crystal  system  method  remark  result
anatase-phase TiO2  (100) film at +3% biaxial strain, space group Imma, the ideal anatase cell's axes, single domain at 0 K and fixed strain  r²SCAN+rVV10 with PBEsol's Born charges and ε∞  this method missed its lab check  large-signal εr (E ⊥ film plane, ±1 MV/cm) 45.7; field-induced polarization perpendicular to the film at 1 MV/cm 3.96 μC/cm²; energy-storage density W at 1 MV/cm normal to the film 1.98 J/cm³
(Y + V)-doped rutile TiO2 (8-f.u. cell, Ti sites substituted with 1 Y and 1 V)  single-domain Cm phase, lowest-energy configuration sampled, clamped at its stress-free lattice, 0 K, parent rutile axes ordered a ≤ b  DFT (PBEsol)  the same calculation in r2SCAN+rVV10 missed its lab check; functionals give different forms of the rutile cell; the cell is polar, so this may be a frozen ferroelectric's response; undoped rutile TiO2 comes out much too soft  ΔD/(ε0 ΔE) along c between E = ±1 MV/cm 80.7; ΔPc at 1 MV/cm (E ∥ c, stiffer sense) 6.87 μC/cm²; stored energy density at 1 MV/cm along c (stiffer field polarity) 3.37 J/cm³; induced dipole moment per unit volume at 1 MV/cm along +c or −c, whichever is dielectrically softer 7.23 μC/cm²; dielectric energy storage density at 1 MV/cm along the more polarizable of the +c and −c directions 3.60 J/cm³
Ca-substituted anatase TiO2 with 1 Ca on the Ti sublattice and 1 vacancy on the O sublattice per 8 f.u.  stress-free monoclinic cell (Cm), most stable ordering examined, axes of the anatase prototype with a ≤ b, constant-strain values for one domain at 0 K  DFT-LDA  the same calculation in r2SCAN+rVV10 missed its lab check; the anatase cell is probably only metastable; the cell is polar, so this may be a frozen ferroelectric's response  differential permittivity along a averaged over fields from −1 to +1 MV/cm 39.3; P_ind along a at 1 MV/cm 3.39 μC/cm²; stored energy density at 1 MV/cm along a 1.68 J/cm³
perovskite SrTiO3 with 4 Sr replaced by Ca in a supercell of 8 formula units  one quasi-random cell, stress-free, space group Pmm2, pseudocubic axes a ≤ b ≤ c, single domain at 0 K and fixed strain  DFT-LDA  the same calculation in r2SCAN+rVV10 missed its lab check; the perovskite cell's tilts and polarity may come from its cation order; the cell is polar, so this may be a frozen ferroelectric's response; omits the quantum motion that keeps real SrTiO3 non-polar  b-axis relative permittivity between −1 and +1 MV/cm 175; induced polarisation along the b axis at 1 MV/cm 15.42 μC/cm²; stored energy density ∫E dP from 0 to 1 MV/cm along b 5.98 J/cm³